PET-OMat-S (machine-learned potential) predicts that a neutral Mo vacancy in Hf2MoFe3 (space group R-3m) (24-atom cell, from the pure elements) (remark: not the ground state) has an E_form of 2.15 eV.
SOGGA predicts that a neutral Sn vacancy defect (VSn) (8-fold site) in In5Ga2Sn4 (space group C2/m, #12) (33-atom supercell) has a DOS near E_F (about ±0.4 eV) of 0.482 states/eV per atom.
DFT-HSE06 gives a neutral S vacancy (site 1 of 2) in Cd3S2Te (space group P3m1) (24-atom cell) a calculated largest E_g near the Fermi energy of 0.919 eV and a calculated HOMO-LUMO energy gap ΔE_HL of 0.919 eV.
DFT-r2SCAN gives Sc3CoAg2 (space group Cmmm) a DOS near E_F (about ±0.4 eV) of 0.714 states/eV per atom.
r2SCAN+rVV10 gives the (010) VCoGe surface (space group Pnma, #62) (film thickness 5.5 Å) (remark: doubtful) a total magnetic moment per atom of 0.70 μB per atom.
DFT-PBEsol gives the (100) surface of Ga2MnWO8 (space group Cmmm) (9.5 Å film) a total magnetic moment per atom of 0.25 μB per atom.
DFT-HSE06 gives Ca2Ni3P4 (space group P-4m2, #115) a DOS near E_F (about ±0.4 eV) of 0.342 states/eV per atom.
DFT (LDA) predicts that MgCd2STeSe (space group C2/c, #15) has a ΔE_f of -0.68 eV per atom.
DFT-r2SCAN predicts that Fr2NiH4 (space group I4/mmm, #139) has a ΔE_f of -0.21 eV per atom.
DFT-HSE06 gives the (010) SrYAgSe3 surface (space group P21/m, #11) (film thickness 8.2 Å) an E_vac − E_VBM of 5.69 eV.
DFT-PBEsol predicts that the (100) NbPt2 surface (space group Immm, #71) (film thickness 4.2 Å) has an E_surf of 2.64 J/m^2.
SevenNet-0 (machine-learned potential) gives the (11-20) surface of ZrTi2Pt3Si3 (space group P3m1) (4.2 Å film) an E_surf of 1.46 J/m^2.
DFT-r2SCAN gives a Ga atom occupying an Al lattice site (GaAl) in RhPt2CuAl8 (space group P422, #89) (1/16 substitution) (remark: doubtful: it includes the strain energy of another functional's geometry) a ΔE_sub of 0.31 eV.
WC gives a Ga atom occupying an In lattice site (GaIn) (site 1 of 2) in Sr9In3O2 (space group P-3, #147) (1/9 substitution) a DOS near E_F (about ±0.4 eV) of 0.806 states/eV per atom.
DFT-r2SCAN predicts that SrCuFe2F8 (space group Cmmm, #65) has a largest local magnetic moment (spin contribution) of 3.938 Bohr magnetons.
DFT-HSE06 gives a (101)-oriented film of YNi2Cu4 (around 8 Å in thickness, indices relative to the ordered structure's axes, outermost Cu exchanged for Au) a DOS near E_F (about ±0.2 eV) of 0.364 states/eV per atom.
DFT-r2SCAN predicts that Cu2HfS3 (space group P21/m) has an a of 6.152 Å, a unit cell dimension b of 3.681 Å, a cell parameter along the c axis of 10.12 Å, a density of 5.840 g cm⁻³, an avg. NN distance r_NN of 2.303 Å and a cell angle beta (conventional cell) of 94.22 degrees.
DFT-r2SCAN predicts that CaRhBi2 (space group P4/nmm) has an a of 4.556 Å, a cell parameter along the c axis of 9.896 Å, a density of 9.068 g cm⁻³, an avg. NN distance r_NN of 2.990 Å and a closest atom–atom distance of 2.725 Å.
DFT-HSE06 gives a neutral Pd vacancy defect (VPd) (site 1 of 2) in Pd2Te2SeS (space group P21, #4) (24-atom supercell) a calculated HOMO-LUMO energy gap ΔE_HL of 0.037 eV.
HSE12s gives the (100) RhPt3 surface (space group I4/mmm, #139) (film thickness 5.8 Å) (remark: doubtful: it includes the strain energy of another functional's geometry) an E_surf of 2.12 J/m^2.
mBJ gives a Fe atom occupying a Ru lattice site (FeRu) in CaMgRuH6 (space group F-43m, #216) (1/4 substitution) a calculated largest E_g near the Fermi energy of 2.891 eV and a calculated HOMO-LUMO energy gap ΔE_HL of 2.891 eV.
DFT-r2SCAN predicts that a Co atom occupying a Rh lattice site (CoRh) (site 1 of 2) in Ca2Rh4NiB4 (space group Fmmm, #69) (1/12 substitution) (remark: doubtful: the average over energy may be far from the value at the Fermi level itself, and can even change the other way) has a DOS near E_F (about ±0.4 eV) of 0.189 states/eV per atom.
mBEEF predicts that a neutral In vacancy defect (VIn) in MgCuIn4 (space group I4/mcm, #140) (24-atom supercell) has a DOS near E_F (about ±0.4 eV) of 0.355 states/eV per atom.
HISS predicts that the (010) Y4ZnGa3 surface (space group Imm2, #44) (film thickness 10.7 Å) has a DOS near E_F (about ±0.2 eV) of 0.717 states/eV per atom.